First-principles data

Compound & System & Method & Remark & Result \\
\hline
CH3CH(CH3)CH3* on Al/Ir-terminated IrAl(110) & - & rev-vdW-DF2 & - & adsorbate C–C bond length 1.52 Å; length of the C–H bond in the adsorbed state 1.15 Å \\
elementary step NH3(ad) → NH2(ad) + H(ad) on acac-modified Ir(111) (ligand density 3.1 nm⁻²) & 1.61 nm² cell, acac: acetylacetonate & rev-vdW-DF2 & not checked against measurements; the layer rearranges into a higher form than its reference, and a lower one may exist; the layer rearranges into a lower form than its reference; the layer has a lower arrangement that the search missed; the search may have missed a lower arrangement of the layer & energy of reaction with all species adsorbed separately 0.76 eV \\
Mo(110) with 0.9 F per nm² on its terrace & etch step *MoF2 + *F → MoF3(g) (the Mo is an adatom, and takes F from the terrace), 1.12 nm² cell & r2SCAN+rVV10 & - & Mo-F separation at the saddle point (bond formed in the reaction) 2.21 Å; Mo–F separation at the saddle point (shortest of 3 bonds broken in the reaction) 2.80 Å; Mo–F separation at the saddle point (longest of 3 bonds broken in the reaction) 4.98 Å; lower bound on the magnitude of the transition-state imaginary frequency 92 cm^-1 \\
the gas-phase reaction [Cd(NEt2)2]2 → 2 Cd(NEt2)2 & - & a collision-limit estimate on PBE0-D3(BJ) & not checked against measurements & log10 k∞ (s⁻¹), upper bound, 200 °C 6.9; log10 k∞ (s⁻¹), upper bound, 300 °C 9.4; log10 k∞ (s⁻¹), upper bound, 400 °C 11.1 \\
clean GaN(10-10) surface & reaction C3H8(g) → CH(CH3)2* + H* (dissociative adsorption; CH(CH3)2 goes to the Ga atom and H to the N atom) at two bonded surface atoms (bare Ga and bare N), 1.32 nm² surface cell & r2SCAN+rVV10 & - & Bader charge on the reacting Ga atom in the transition state 1.64 e; Bader charge on the reacting N atom in the transition state -1.61 e; Bader charge on the reacting C atom in the transition state -0.36 e; Bader charge on the reacting H atom in the transition state 0.32 e \\
the gas-phase dissociative electron attachment e⁻ + InCl2(OMe) → InCl2 + OCH3⁻ & - & PBE0-D3(BJ)//ωB97X-D3(BJ) & not checked against measurements & thermochemical threshold Eth(0 K) 1.27 eV \\
zinc on the hafnium site near the interface of a-HfO2 on a-InGaZn4O7 & 4.7 Å into the amorphous HfO2 from interface 1, at a site bonded to 7 O, Fermi level at the VBM of amorphous InGaZn4O7, against hcp Zn and hcp Hf & r²SCAN & one site in one model; its depth differs with its charge; not checked against measurements & formation energy, charge state -2 10.22 eV \\
Si–O bond-breaking reaction of the SiO2 model cluster Si(OSiH3)2(OH)-OSiH3 with HF and HCl in water & 1 M pre-complexed etchant, +3 explicit H2O, associative route & ωB97M-V/C-PCM//B3LYP-D4 & this method missed its lab check & Gibbs free energy of association of the separated reactants into the reactant complex at 25 °C 24.7 kJ mol⁻¹; Gibbs activation energy ΔG‡ of TS1 measured from the separate reactants (3 H transfers with formation of the Si-F bond, 25 °C) 68.8 kJ mol⁻¹; ΔG of the first intermediate (adduct) vs. separated reactants at 25 °C 37.3 kJ mol⁻¹; second-intermediate free energy referenced to the free reactants (adduct, 25 °C) 38.6 kJ mol⁻¹; Gibbs energy of the third reaction intermediate (adduct) minus the summed Gibbs energies of the individual reactants at 25 °C 40.4 kJ mol⁻¹; free energy of the Si–O bond-breaking transition state TS4 relative to the isolated reactants at 25 °C 40.1 kJ mol⁻¹ \\
the gas-phase oxygen transfer MoI4 + N2O → MoOI4 + N2 & - & PW6B95-D3(BJ)//ωB97X-D3(BJ) & the same calculation in ωB97M-V missed its lab check on transition metals' reaction enthalpies & ΔH of reaction at 298 K -229.6 kJ mol⁻¹ \\
vacuum-separated Hf0.5Zr0.5O2 (100) slab containing 6 cation planes and constructed from the non-centrosymmetric orthorhombic structure (space group Pca2_1) & polar axis c, Hf and Zr in alternate planes, 1×2 cell, bare, doped with 1 Ti for Hf per 51 Å² cell, dopants in the second cation layer at the face with the lower vacuum level before doping & LDA on r2SCAN+rVV10 geometries & the same calculation in r2SCAN+rVV10 missed its lab check; the doped film is only metastable with the dopants in the middle & ΔE_seg(Ti) referenced to the slab centre (favourable if < 0) 0.036 eV per Ti \\
(0001) surface of β-Si3N4 with 6.0 OH and 6.0 NH groups per square nanometre & reaction O-H* + Ru(PhEt)(Et-chd) → O-Ru(Et-chd)(PhEt·H)* (Ru(PhEt)(Et-chd) = (1-ethyl-1,4-cyclohexadiene)(ethylbenzene)ruthenium), 10 Pa gas pressure, 1.50 nm² cell & transition-state theory on optB88-vdW//r2SCAN+rVV10 & r2SCAN+rVV10 missed its lab check on sticking probabilities; a lower path may exist; the slab has a lower form; with estimated vibrations & base-10 logarithm of the unimolecular rate constant from the adsorbed state in s⁻¹ at 250 °C 1.1 \\
Br⁻ production by DEA to gas-phase HfCl2Br with HfCl2 as the neutral fragment & - & CCSD(T)//ωB97X-D3(BJ) & not checked against measurements; spin-contaminated & thermochemical threshold Eth(0 K) 1.15 eV \\